Calculated properties

Task: estimate the BEEF-vdW on rev-vdW-DF2 geometries result for an ordered monolayer of the carboxylic acid C13H10O2 (R-COOH → RCOO* + ½ H2, R = biphenyl-4-yl) on clean Pt(111) single-crystal surface (4.28 molecules per nm², 2 per cell) (remark: not checked against measurements).
Answer: reaction energy per molecule relative to the uncoated surface and gas-phase molecules (negative = favorable) -0.38 eV and bare-surface work function Φ0 5.92 eV

Q: What does optB88-vdW on rev-vdW-DF2 geometries give for an ordered monolayer of the carboxylic acid C19H38O2 (R-COOH → RCOO* + ½ H2, R = octadecyl) on bare CoSi2(111), ending in a Si-Co-Si trilayer (5.47 molecules per nm², 2 per cell) (remark: not checked against measurements)?
A: The reaction energy per molecule relative to the uncoated surface and gas-phase molecules (negative = favorable) is -1.95 eV.

Task: estimate the r2SCAN+rVV10 on rev-vdW-DF2 geometries result for an ordered monolayer of the carboxylic acid C12H24O2 (R-COOH → RCOO* + ½ H2, R = undecyl) on clean Ta(110) single-crystal surface (4.35 molecules per nm², 1 per cell) (remark: not checked against measurements; a carboxylate has bent over, and binds through its carbon too).
Answer: reaction energy per molecule relative to the uncoated surface and gas-phase molecules (negative = favorable) -4.54 eV

Q: What does r2SCAN+rVV10 on rev-vdW-DF2 geometries give for an ordered monolayer of the thiol C12H23F3S (R-SH → RS* + H*, R = 12,12,12-trifluorododecyl, H* on a surface anion) on clean rutile SnO₂(110) slab (2.33 molecules per nm², 1 per cell) (remark: not checked against measurements; sensitive to the slab's thickness)?
A: The reaction energy per molecule relative to the uncoated surface and gas-phase molecules (negative = favorable) is -3.19 eV.

Task: estimate the r2SCAN+rVV10 on rev-vdW-DF2 geometries result for an ordered monolayer of the sulfonic acid C4H10O3S (R-SO3H → RSO3* + ½ H2, R = butyl) on clean Cu(100) single-crystal surface (5.26 molecules per nm², 2 per cell) (remark: not checked against measurements).
Answer: reaction energy per molecule relative to the uncoated surface and gas-phase molecules (negative = favorable) -1.85 eV and bare-surface work function Φ0 4.66 eV

Q: What does optB88-vdW on rev-vdW-DF2 geometries give for an ordered monolayer of the phosphonic acid C11H23O3P (R-PO(OH)2 → RPO3H* + ½ H2, R = undec-10-enyl) on clean Al(111) single-crystal surface (4.15 molecules per nm², 2 per cell) (remark: not checked against measurements; a thicker slab binds a little more weakly)?
A: The reaction energy per molecule relative to the uncoated surface and gas-phase molecules (negative = favorable) is -3.82 eV.

Task: estimate the r2SCAN+rVV10 on rev-vdW-DF2 geometries result for an ordered monolayer of the carboxylic acid C12H22O2 (R-COOH → RCOO* + ½ H2, R = undec-10-enyl) on clean Ag(111) single-crystal surface (3.97 molecules per nm², 2 per cell) (remark: not checked against measurements).
Answer: reaction energy per molecule relative to the uncoated surface and gas-phase molecules (negative = favorable) -1.29 eV and bare-surface work function Φ0 4.55 eV

Q: What does optB88-vdW on rev-vdW-DF2 geometries give for an ordered monolayer of the carboxylic acid C19H38O2 (R-COOH → RCOO* + H*, R = octadecyl, H* on a surface anion) on clean GaN(101̄0) surface (3.04 molecules per nm², 1 per cell) (remark: not checked against measurements)?
A: The reaction energy per molecule relative to the uncoated surface and gas-phase molecules (negative = favorable) is -5.53 eV.

Task: estimate the BEEF-vdW on rev-vdW-DF2 geometries result for an ordered monolayer of the alcohol C8H18O (R-OH → RO* + ½ H2, R = octyl) on clean RuAl(110) surface (3.99 molecules per nm², 1 per cell) (remark: not checked against measurements; r2SCAN+rVV10's magnetism here may be an artefact).
Answer: reaction energy per molecule relative to the uncoated surface and gas-phase molecules (negative = favorable) -1.32 eV and bare-surface work function Φ0 4.90 eV

Q: What does BEEF-vdW on rev-vdW-DF2 geometries give for an ordered monolayer of the thiol C6HF5S (R-SH → RS* + H*, R = pentafluorophenyl, H* on a surface anion) on pristine m-HfO₂(001) (3.79 molecules per nm², 2 per cell) (remark: not checked against measurements; the surface may rebuild to a lower form)?
A: The reaction energy per molecule relative to the uncoated surface and gas-phase molecules (negative = favorable) is -1.17 eV.

Q: What does rev-vdW-DF2 give for an ordered monolayer of the phosphonic acid C10H6F17O3P (R-PO(OH)2 → RPO3H* + H*, R = 1H,1H,2H,2H-perfluorodecyl, H* on a surface anion) on clean MgO(100) surface (3.25 molecules per nm², 2 per cell) (remark: not checked against measurements)?
A: The reaction energy per molecule relative to the uncoated surface and gas-phase molecules (negative = favorable) is -2.87 eV and the reaction energy per unit area relative to the uncoated surface and gas-phase molecules (negative = favorable) is -9.3 eV/nm².

Q: What does optB88-vdW on rev-vdW-DF2 geometries give for an ordered monolayer of the phosphonic acid C12H24F3O3P (R-PO(OH)2 → RPO3H* + ½ H2, R = 12,12,12-trifluorododecyl) on clean NiAl(110) surface (2.89 molecules per nm², 1 per cell) (remark: not checked against measurements)?
A: The reaction energy per molecule relative to the uncoated surface and gas-phase molecules (negative = favorable) is -3.86 eV.

Task: estimate the rev-vdW-DF2 result for an ordered monolayer of C6H6O (R-OH → RO* + H*, R = phenyl, H* on a surface anion) on clean AlN(101̄0) surface (4.32 molecules per nm², 2 per cell) (remark: not checked against measurements).
Answer: reaction energy per molecule relative to the uncoated surface and gas-phase molecules (negative = favorable) -3.51 eV and reaction energy per unit area relative to the uncoated surface and gas-phase molecules (negative = favorable) -15.2 eV/nm²

Task: estimate the BEEF-vdW on rev-vdW-DF2 geometries result for an ordered monolayer of the sulfonic acid C6H6O3S (R-SO3H → RSO3* + H*, R = phenyl, H* on a surface anion) on pristine m-ZrO₂(001) (3.73 molecules per nm², 1 per cell) (remark: not checked against measurements; the surface may rebuild to a lower form; includes a rearrangement of the surface).
Answer: reaction energy per molecule relative to the uncoated surface and gas-phase molecules (negative = favorable) -2.14 eV

Q: What does r2SCAN+rVV10 on rev-vdW-DF2 geometries give for an ordered monolayer of the amine C18H39N (R-NH2 → RNH2*, R = octadecyl) on clean rutile TiO₂(110) slab (2.61 molecules per nm², 1 per cell) (remark: not checked against measurements; sensitive to the slab's thickness)?
A: The reaction energy per molecule relative to the uncoated surface and gas-phase molecules (negative = favorable) is -2.97 eV.

Q: What does r2SCAN+rVV10 on rev-vdW-DF2 geometries give for an ordered monolayer of the thiol C12H26S (R-SH → RS* + ½ H2, R = dodecyl) on clean Ti(0001) single-crystal surface (5.39 molecules per nm², 2 per cell) (remark: not checked against measurements; r2SCAN+rVV10's magnetism here may be an artefact; without spin, though the layer may be magnetic)?
A: The reaction energy per molecule relative to the uncoated surface and gas-phase molecules (negative = favorable) is -3.98 eV.